Calculated properties

Q: What does DFT-PBEsol give for the band of the O-H stretch of weakly hydrogen-bonded OH bonded to Si (the higher in wavenumber of 2 such; 2 modes per cell) at the reacting site before the step O-H* + Mo(NtBu)2(NMe2)2 → O-Mo(NtBu)2(NMe2)* + HNMe2 on α-cristobalite SiO2(101) with 4.9 single silanols per nm² (1.6 nm² cell) (remark: not checked against measurements)?
A: The IIR per cell (E ⊥ surface) is 2.6 km/mol.

Task: estimate the rev-vdW-DF2 result for the band of the antisymmetric C-H stretch of CH3 bonded to C (4 modes per cell) at the reacting site after the step Si-H* + Hf(MeCp)2Me(OMe) → Si-Hf(MeCp)2(OMe)* + CH4 on H/Si(100)-(2×1) at 1 ML coverage (one H on each dimerized Si) (1.2 nm² supercell) (remark: not checked against measurements; the product may have lower forms).
Answer: IIR per cell (E ⊥ surface) 6.7 km/mol

Task: estimate the DFT-PBEsol result for the band of the antisymmetric Ga-C stretch of CH2 bonded to C and Ga (one mode per cell) at the reacting site after the step O-H* + GaEt3 → O-GaEt2* + C2H6 on hydroxylated monoclinic HfO2(-111), with 2.3 terminal OH and 2.3 bridging OH per nm² (1.3 nm² cell) (remark: not checked against measurements; the product may have lower forms).
Answer: IIR per cell (E ⊥ surface) 2.2 km/mol

Task: estimate the DFT-PBEsol result for the band of the antisymmetric N-H stretch of weakly hydrogen-bonded NH2 bonded to Si (5 modes per cell) at the reacting site after the step N-H* + MoF6 → N-MoF5* + HF on β-Si3N4(0001) with 6.0 NH2/nm² and 6.0 NH/nm² (1.5 nm² supercell) (remark: not checked against measurements; other bonds also changed, which the equation doesn't show; the product may have lower forms; rough, from few k-points).
Answer: integrated IR absorption intensity per cell, summed over both in-plane polarisations 470 km/mol